According to r2SCAN meta-GGA, aluminium sulphide in R-3c has a net magnetic moment μ of 0.00 μB/atom.
At the r²SCAN+rVV10 level, HfZr2Se4 in Pnnm shows an average volume per atom of 22.1 Å³ per atom.
At the r²SCAN+rVV10 level, Cu2Ta2Se5 in P21/m shows a density of 8.06 g/cm3, a ΔE vs. competing phases of 52 meV atom⁻¹, a cohesive energy (E_coh) of 4.94 eV per atom and a N(EF) of 0.24 per eV per atom.
According to r2SCAN meta-GGA, CoIr in P4/mmm has a maximum atomic magnetic moment μ_max of 1.99 Bohr magnetons, a magnetization of 0.00 T, an absolute DOS spin polarization at EF of 0.00 % and a FM stabilisation energy against the most favourable competing order of -66.1 meV per magnetic atom.
According to r²SCAN+U, CsFeO2 in P21/c has an average volume per atom of 20.0 Å³ per atom.
At the r2SCAN meta-GGA level, NiAlSb in F-43m shows a formation energy of -0.36 eV per atom.
At the GW (G₀W₀@r²SCAN) level, PbHg2F6 in Immm shows a calculated VBM–CBM gap of 4.24 eV.
At the HSE06 hybrid DFT level, As16O41 in P1 shows a calculated VBM–CBM gap of 3.07 eV.